Calculated properties

Q: What does binary-encounter-Bethe (BEB) theory on G0W0 levels//ωB97X-D3(BJ) give for gaseous BCl2(NiPr2) (name: dichloro(diisopropylamino)borane) (remark: not checked against measurements)?
A: The electron-impact total ionization cross section (TICS) at 70 eV is 28.0 Å², the electron-impact total ionization cross section (TICS) at 100 eV is 27.1 Å², the electron-impact total ionization cross section (TICS) at 200 eV is 21.2 Å², the electron-impact total ionization cross section (TICS) at 500 eV is 12.3 Å² and the electron-impact total ionization cross section (TICS) at 1000 eV is 7.43 Å².

Q: What does LAK on r²SCAN geometries give for a Ga atom (bonded to 4 O; 3.14 Å from the defect) at interstitial H (charge -1; as H on metal; nearest metals Ga at 1.6 Å, Zn at 2.2 Å, Zn at 2.6 Å, Ga at 3.1 Å and Ga at 3.2 Å) in a-In–Ga–Zn–O with cation ratio In:Ga:Zn = 1:2:1 (remark: such values missed their lab check; a learned potential made the glass; usually not the lowest form at this charge; includes a lasting rearrangement of the glass)?
A: The ⁷¹Ga quadrupolar coupling constant C_Q is 12.3 MHz.

Task: estimate the HSE06 hybrid DFT result for a Fᵢ-Nb_Zr pair in m-ZrO₂ (charge +1, spin 1/2, about C1 symmetry, nucleus: Zr with 7 O at 2.07 to 2.26 Å, 2.2 Å from the atom with the most spin) (remark: a lower, rearranged state exists; the isotropic part is numerically unsure by about 3 MHz; the isotropic part lacks core polarization).
Answer: A(⁹¹Zr) principal value (smallest in magnitude) 8.16 MHz, zirconium-91 principal hyperfine coupling (intermediate in magnitude) 9.10 MHz and ⁹¹Zr principal hyperfine coupling constant of largest magnitude 10.3 MHz

Task: estimate the HSE06 hybrid DFT result for interstitial oxygen in amorphous indium zinc oxide (In:Zn = 1:1) (at a site where it rests at charge 0 as a peroxide ion, with O bonded to Zn at 1.99 Å, Zn at 2.16 Å, In at 2.21 Å, and O bonded to Zn at 2.12 Å, Zn at 2.19 Å, In at 2.30 Å) (remark: a learned potential made the glass; not checked against measurements, and a related check on crystals missed; a single hole may be bound too weakly; one site in one model; includes a lasting rearrangement of the glass).
Answer: transition level ε(-/0) measured down from the CBM 0.32 eV, transition level ε(2-/-) measured down from the CBM 1.02 eV and transition level ε(2-/-) measured from the VBM 1.05 eV

Task: estimate the LAK on r²SCAN geometries result for an O atom (bonded to 2 Ga and 2 Zn; 3.33 Å from the defect) at an O vacancy (charge +2; the missing O was bonded to 2 Ga and 1 Zn; nearest metals Zn at 2.8 Å, Ga at 2.9 Å, Ga at 3.0 Å, Zn at 3.0 Å and Ga at 3.3 Å) in amorphous Ga-Zn mixed oxide with a molar Ga-to-Zn ratio of 1:2 (remark: such values missed their lab check; a learned potential made the glass; includes a lasting rearrangement of the glass).
Answer: ¹⁷O quadrupolar coupling constant C_Q -2.95 MHz

Task: estimate the HISS result for interstitial hydrogen in amorphous indium germanium oxide (In:Ge = 5:1) (mean over samples) (remark: a learned potential made the glass; not checked against measurements).
Answer: Ec − E(+1/-1) between the ground-state sites of the two charge states (q = -1: hydride only) -0.84 eV

Task: estimate the PBE0-D3(BJ) on r²SCAN+rVV10 geometries result for one N2 molecule in amorphous-phase InGaZnO₄ (at the bottleneck in one periodic cell, closest contact 2.24 Å between N of the gas and Zn of the glass, opening centred 0.66 Å from the nearest atom of the undisturbed structure) (remark: not checked against measurements; a learned potential made the glass; bonds of the glass change; one of the path's saddles is unconfirmed, so the barrier may be too low; a lower path may be missing).
Answer: ETS − E_gas for permeation (TS: highest point of the easiest path through the glass, gas: free-gas reference state) 3.92 eV and overall diffusion barrier along the optimal minimum-energy path (MEP) through the glass, referenced to the lowest-energy site 2.56 eV

Q: What does a mean-field microkinetic model on rev-vdW-DF2 (worse than guessing on published processes) give for thermal ALD of ZrAl3 on Al-terminated D023-ZrAl3(110) from ZrF4, then AlH3(N(CH3)3) (doses: 10 Pa for 2 s then 100 Pa for 10 s, with 5 s purges) (remark: this model missed its lab check; some by-products' volatility is assumed; the cycles deposit an excess of the co-reactant's metal; the co-reactant alone keeps depositing its own metal; growth may be false, as a reactant would probably just condense)?
A: The net areal density of Al atoms added per cycle at 200 °C is 1.2e+06 atoms/nm² and the net areal density of Zr atoms added per cycle at 200 °C is 0.021 atoms/nm².